DFT results

LiCu2VS3Se (space group Cm) by r²SCAN (remark: doubtful) -> electron effective mass 2.91 m₀